Crystal; Case; Method; Remark; Result
Si(100)-(2×1) with one Si–OH and one Si–H per dimer and all Si–OH sites along the same edge of the row; bis(cyclopentadienyl)ruthenium adsorbed, simulation cell cross-section 1.18 nm²; transition-state theory on r2SCAN+rVV10; not checked against measurements; "activation energy for molecular desorption from the Arrhenius equation at 250 °C 0.75 eV; log10 of the frequency factor for molecular desorption in s⁻¹ at 250 °C 16.6; log10 of the rate coefficient for molecular desorption in s⁻¹ at 150 °C 7.6; log10 of the rate coefficient for molecular desorption in s⁻¹ at 250 °C 9.3; log10 of the rate coefficient for molecular desorption in s⁻¹ at 350 °C 10.5; log10 of the rate coefficient for molecular desorption in s⁻¹ at 450 °C 11.3"
bare Mo(110); "(cyclopentadienyl)indium adsorbed on a full inhibitor layer of (dimethylamino)trimethylsilane (bound by SiMe3(NMe2) → SiC5H14N* + ½ H2; 2.0 per nm²), 1.54 nm² cell"; transition-state theory on optB88-vdW//r2SCAN+rVV10; "not checked against measurements; it binds more strongly between the inhibitors; rates may be too high at low temperature; with estimated vibrations"; "log10 of the rate coefficient for molecular desorption in s⁻¹ at 150 °C 11.3; log10 of the rate coefficient for molecular desorption in s⁻¹ at 250 °C 12.3; log10 of the rate coefficient for molecular desorption in s⁻¹ at 350 °C 12.9"
hydroxylated h-La2O3(0001) with 10.0 OH nm⁻²; "tricarbonyl(trimethylenemethane)ruthenium adsorbed on a full inhibitor layer of aniline (bound by aniline + OH* → C6H6N* + H2O; 3.3 per nm²), less one molecule per cell,, 10 Pa gas pressure, 1.20 nm² cell"; transition-state theory on rev-vdW-DF2//r2SCAN+rVV10; "not checked against measurements; the slab has a lower form; the surface has many forms, and lower ones may exist; with estimated vibrations"; lg θeq for molecular adsorption at 250 °C, with no reactions considered -8.4
Cu2O(100) with 5.6 bridging OH per nm² (a model of copper's native oxide), carrying the product of O-H* + Ru(EtCp)(NC4H4) → O-Ru(EtCp)* + pyrrole; reaction Ru(EtCp)* + H2 → RuH* + EtCpH, 1.43 nm² cell, gas at 10 Pa; transition-state theory on optB88-vdW//r2SCAN+rVV10; "not checked against measurements; a spin crossing wasn't calculated; the precursor's own reaction is doubtful; the product can fall back, so it assumes a further step that takes 1 s; with estimated vibrations"; "log10 of the net rate per site in s⁻¹ at 150 °C, ignoring competing reactions -15.6; log10 of the net rate per site in s⁻¹ at 250 °C, ignoring competing reactions -14.8; log10 of the net rate per site in s⁻¹ at 350 °C, ignoring competing reactions -14.1; log10 of the net rate per site in s⁻¹ at 450 °C, ignoring competing reactions -11.7"
SiOCH, modeled as methylated amorphous SiO2 with 2.8 Si-CH3 and 1.4 OH per nm²; bis(1-dimethylamino-2-propoxo)nickel adsorbed, simulation cell cross-section 1.45 nm²; r2SCAN+rVV10; "not checked against measurements; one patch of a glass that a learned potential made; the slab may have a lower form"; non-dissociative adsorption energy (negative if bound) -1.31 eV
W(110) (clean surface); "HfCl4 adsorbed on a full inhibitor layer of (tert-butyl)(dimethylamino)dimethylsilane (bound by SiMe2(tBu)(NMe2) → SiC8H20N* + ½ H2; 2.0 per nm²), simulation cell cross-section 1.48 nm²"; optB88-vdW//r2SCAN+rVV10; "not checked against measurements; it binds more strongly between the inhibitors"; non-dissociative adsorption energy (negative if bound) -0.65 eV
β-Si3N4(0001) with 6.0 Si-H and 6.0 NH per nm²; reaction N-H* + Ru(EtCp)2 → N-Ru(EtCp)* + EtCpH (Ru(EtCp)2 = bis(ethylcyclopentadienyl)ruthenium), 1.50 nm² cell; rev-vdW-DF2//r2SCAN+rVV10; r2SCAN+rVV10 missed its lab check on barriers; "activation barrier relative to the adsorbed state 2.96 eV; energy of the transition state with respect to the separated reactants 2.27 eV"
Ru(0001) (clean surface); "reaction CoCp2 → C10H9Co* + H* (by C-H scission; CoCp2 = bis(cyclopentadienyl)cobalt) at a full inhibitor layer of acetylacetone (enol) (bound by Hacac → C5H7O2* + ½ H2; 2.5 per nm²), 10 Pa gas pressure, 1.57 nm² cell"; transition-state theory on rev-vdW-DF2//r2SCAN+rVV10; "not checked against measurements; an unconfirmed saddle; assumes that the H is carried off; the inhibitors move aside, over an unknown barrier; with estimated vibrations"; "log10 of the net rate per site in s⁻¹ at 150 °C, ignoring competing reactions 0.0; log10 of the net rate per site in s⁻¹ at 250 °C, ignoring competing reactions -0.2; log10 of the net rate per site in s⁻¹ at 350 °C, ignoring competing reactions -0.2"
bare TiN(100); "reaction [C6H13S]* + Mo(CO)6 → [C6H13S]Mo(CO)5* + CO at a full inhibitor layer of hexanethiol (bound by HexSH → C6H13S* + ½ H2; 5.6 per nm²), 1.78 nm² cell, gas at 10 Pa"; transition-state theory on optB88-vdW//r2SCAN+rVV10; "not checked against measurements; from a constrained structure, not a true saddle; its electronic state is in doubt; with estimated vibrations"; "Arrhenius activation energy of the surface reaction starting from the adsorbed state at 250 °C 5.96 eV; log10 of the first-order rate constant for reaction of the adsorbed species, in s⁻¹, at 250 °C -46.8"
bare Mo(110) vs. amorphous HfO2 with 6.7 F per nm²; initial uptake of Mo(CO)6 with no inhibitor, at 10 Pa precursor; transition-state theory on rev-vdW-DF2//r2SCAN+rVV10 (no better than guessing on published processes); "this method missed its lab check on sticking probabilities; first steps on ideal surfaces, not a film's selectivity; one patch of a glass that a learned potential made; the slab has a lower form; this approach missed its lab check on selectivity; uptake on Mo(110) may be too high"; "lg of the Mo(110)/fluorinated HfO2 uptake rate ratio at 150 °C 14.6; lg of the Mo(110)/fluorinated HfO2 uptake rate ratio at 250 °C 12.7; lg of the Mo(110)/fluorinated HfO2 uptake rate ratio at 350 °C 11.4"
hydroxylated (0001) face of hexagonal wurtzite ZnO with OH in bridging positions at 5.6 groups per nm²; "reaction O-[C3H9Si]* + HfCl4 → O-HfCl3* + [C3H9Si]Cl at a full inhibitor layer of (dimethylamino)trimethylsilane (bound by SiMe3(NMe2) + H* → SiC3H9* + C2H7N; 2.8 per nm²), less one molecule per cell,, simulation cell cross-section 1.44 nm²"; r2SCAN+rVV10; "an unconfirmed saddle; the polar slab has an unscreened field"; "reacting Si-Cl distance at the transition state 2.18 angstrom; reacting Hf-O distance at the transition state 1.95 angstrom; reacting Si-O distance at the transition state 2.18 angstrom; reacting Hf-Cl distance at the transition state 2.62 angstrom"
bare cubic TaN(100), distorted; "reaction Hf(NMe2)4 → C8H23HfN4* + H* (by C-H scission, on the surface's metal atoms; Hf(NMe2)4 = tetrakis(dimethylamido)hafnium) at a full inhibitor layer of 3-hexyne (bound by hexyne → C6H9* + ½ H2; 3.2 per nm²), less one molecule per cell,, 1.54 nm² cell"; rev-vdW-DF2//r2SCAN+rVV10; "not checked against measurements; its electronic state is in doubt; the ideal slab's distortion is peculiar to this cell"; reaction energy from the separated reactants to the adsorbed products -0.57 eV